First-principles data

formula, space group, method, computed VBM–CBM gap [eV]
rhombohedral YAlO3, #148, HSE06, 6.48